1. ZnSiN2 (P3m1, #156): PBEsol directional harmonic mean hole mass ⟨1/m_h*⟩⁻¹ 0.634 m_0